Simulation summary

amorphous InGaZnO_x (In/Ga/Zn molar ratio 2/3/1), O atom (bonded to 1 In, 2 Ga and 1 Zn; 3.56 Å from the defect) at interstitial H (charge -1; as a hydroxyl; nearest metals Ga at 2.5 Å, In at 2.7 Å, Ga at 2.9 Å, In at 2.9 Å and Ga at 3.1 Å) / r2SCAN (remark: not checked against measurements; a learned potential made the glass; metals trap two of the electrons, and in HSE06 such forms are almost never as stable as charge +1; without the cell's charged background, about 0.2 eV higher per unit of positive charge; with the core hole its sign may differ) / initial-state O 1s binding-energy shift (relative to its element's mean in the defect-free film): -0.29 eV / initial-state O 1s binding-energy shift (relative to the same atom without the defect): -0.13 eV
4H-SiC, carbon vacancy paired with vanadium replacing silicon, on the hexagonal site of C and the quasi-cubic site of Si, net spin 0 μB at charge -1 and 1 μB at charge -2, in a metastable form at charge -1 / r2SCAN (remark: may be a broken-symmetry spin state; this method missed its lab check) / transition level above valence band (-1/-2): 1.93 eV / transition level below conduction band (-1/-2): 0.68 eV
perovskite-phase SrHfO$_3$ with 1 bismuth and 1 lithium co-substituted for strontium in every 8 formula units, lowest arrangement found, stress-free, space group Pm, pseudocubic axes a ≤ b ≤ c / r2SCAN+rVV10 (remark: not checked against measurements) / lattice constant a: 4.050 Å / lattice constant b: 4.057 Å / lattice constant c: 4.087 Å / volume per formula unit: 67.15 Å³ / mean bond angle at the anions that join octahedra: 155.3 degrees / largest deviation of a cell angle from 90°: 0.6 degrees
cubic Y$_2$O$_3$, hafnium replacing yttrium paired with calcium replacing yttrium ($\mathrm{Hf_{Y}}$–$\mathrm{Ca_{Y}}$), in its lowest form at each charge / HSE06 (remark: not checked against measurements) / change in formation energy at a hydrostatic volume change of -1.5% (charge 0): -82 meV / change in formation energy at a hydrostatic volume change of +1.5% (charge 0): 77 meV / change in formation energy at -2% biaxial strain in the (001) plane in the most favourable orientation (charge 0): -133 meV / change in formation energy at +2% biaxial strain in the (001) plane in the most favourable orientation (charge 0): 89 meV / change in formation energy at -1% strain under uniaxial stress along [110] in the most favourable orientation (charge 0): -41 meV / change in formation energy at +1% strain under uniaxial stress along [110] in the most favourable orientation (charge 0): 1 meV
clean Si(001)-(2×1), reaction SnH4(g) → SnH3* + H* (dissociative adsorption) at the two atoms of one dimer (bare Si and bare Si), 2.36 nm² cell / rev-vdW-DF2//r2SCAN+rVV10 (remark: r2SCAN+rVV10 missed its lab check on barriers; a barrierless path may exist) / activation barrier (from the adsorbed state): 0.10 eV / overall barrier (largest rise from any state to a later one): 0.10 eV
bare Pnma-NiSi(010) (shortest cell edge along b), Si atom (bonded to 4 I, and to Si of the surface) of intact adsorbed SiI4, coverage 0.89 per nm² / RPBE ΔSCF on r2SCAN+rVV10 geometries (remark: its lab check passed, but had no case like this; the thin slab distorts; the surface is metastable, as it has a lower form; partly dissociated, with a bond stretched by over 18%; at best metastable, as a reacted form is lower) / core-level Si 2p3/2 binding energy (from the Fermi level, calibrated to one measured line): 100.74 eV / core-level Si 2p3/2 binding-energy shift (relative to the substrate's own line): 1.06 eV
first transition state in the aqueous cleavage of the Ge-O bond of Ge(GeH3)2(OH)-OGeH3 (a cluster model of germanium's native oxide) by H2O2 (keeping its O-O bond), 3 further explicit waters, etchant at 1 mol/L, associative path; at this point: Ge-O forms and 2 H transfers / ωB97M-V/SMD//B3LYP-D4 / Ge-O Wiberg bond order (bond to the leaving group): 0.65 / intrinsic atomic orbital charge on the central Ge: 0.87 e / intrinsic atomic orbital charge on the leaving O: -0.88 e / Ge-O Wiberg bond order (forming bond): 0.34
(110) SrTiO$_3$/SrZrO$_3$ perovskite SL, 1 and 3 cation planes in turn, stress-free, space group P21, pseudocubic axes a ≤ b, single domain at 0 K and fixed strain / PBEsol (remark: not checked against measurements; the cell is polar, so this may be a frozen ferroelectric's response; omits the quantum motion that keeps real SrTiO3 non-polar) / mean static permittivity: 41.7 / static permittivity normal to the layers: 48.9 / static permittivity along a: 45.7 / static permittivity along b: 46.0 / static permittivity along c: 33.4